RbK2TlCl4 [P2/m], Br substituting for Cl (next to 3 K, 1 Rb and 2 Tl), 1 in 16 by DFT (PBEsol) => calculated largest E_g near the Fermi energy 3.957 eV, calculated electronic gap between occupied and empty levels 3.957 eV
InGaS3 [P61], Si_Ga, 1 in every 6 substituted by DFT (PBEsol) => energy of substitution 1.0 eV
CuAg3Hg2Sn2S4Se4 [P1] by PET-OMAD-S (machine-learned potential) => bulk elastic modulus 56 GPa
Fe5Al8 [I-43m] by OFR2 => N(E) within ~0.4 eV of E_F 0.432 states/eV per atom, spin polarization near E_F -46.14 %, maximum local spin moment 1.932 μB